Computed values

the reaction Ni(CO)2* → Ni(CO)* + CO* on Ni-terminated δ-Ni2Si(100) (axes b < a < c) was studied in rev-vdW-DF2, where its d(Ni–C) at the transition state for the bond being cleaved equals 2.24 angstrom, its imaginary frequency of the transition state (magnitude, rigid slab) equals 83 cm^-1, its net charge on the adsorbate at the saddle point (Bader partitioning) equals -0.27 e and its ZPE difference between transition state and initial state equals 0.00 eV.
the reaction Ni(Cp)* → Ni* + (Cp)* on Ni/Si-terminated NiSi(111) was studied in rev-vdW-DF2, where its d(Ni–C) at the transition state for the bond being cleaved equals 2.95 angstrom, its imaginary frequency of the transition state (magnitude, rigid slab) equals 37 cm^-1, its net charge on the adsorbate at the saddle point (Bader partitioning) equals -0.99 e and its ZPE difference between transition state and initial state equals -0.04 eV.
the reaction Ni(CH3CH(CH2)CH3)(tmeda)Cl* → Ni(tmeda)Cl* + CH3CH(CH2)CH3* on Al/Ni-terminated NiAl(110) (tmeda: tetramethylethylenediamine) was studied in rev-vdW-DF2, where its d(Ni–C) at the transition state for the bond being cleaved equals 2.31 angstrom, its imaginary frequency of the transition state (magnitude, rigid slab) equals 526 cm^-1, its net charge on the adsorbate at the saddle point (Bader partitioning) equals -0.10 e and its ZPE difference between transition state and initial state equals -0.09 eV.